Crystal, Symmetry, System, Method, Remark, Electron effective mass [m_0]
ULi2Br6, "P-31c, no. 163", -, LDA+U, not the ground state; doubtful, 8.73
palladium(II) selenite (PdSeO3), "C2/m, no. 12", "2D sheet, 2-layer", optB88-vdW, -, 1.05